## Mo₂CoNiSi₂ (R3m, rhombohedral)
PBEsol results
stiffness matrix element C33: 291.9 GPa
stiffness matrix element C44: 68.49 GPa
ν (Hill average): 0.360
polycrystalline longitudinal sound velocity: 6.481 km s⁻¹
polycrystalline shear wave velocity: 3.027 km s⁻¹
θ_D from the mean sound velocity: 421.7 K

## LaPd4Ge2 (P42/mnm)
PBEsol results
stiffness matrix element C33: 210.4 GPa
stiffness matrix element C44: 69.68 GPa
ν (Hill average): 0.342
polycrystalline longitudinal sound velocity: 4.695 km s⁻¹
polycrystalline shear wave velocity: 2.303 km s⁻¹
θ_D from the mean sound velocity: 298.1 K

## MgBeSn₂P₄ (I4̄, tetragonal)
PBEsol results
stiffness matrix element C33: 108.8 GPa
stiffness matrix element C44: 46.25 GPa
ν (Hill average): 0.281
polycrystalline longitudinal sound velocity: 5.587 km s⁻¹
polycrystalline shear wave velocity: 3.085 km s⁻¹
θ_D from the mean sound velocity: 365.1 K

## Hf₃TiSe₅Te₃ (P3m1, trigonal)
rVV10 results
stiffness matrix element C33: 43.40 GPa
stiffness matrix element C44: 11.74 GPa
ν (Hill average): 0.239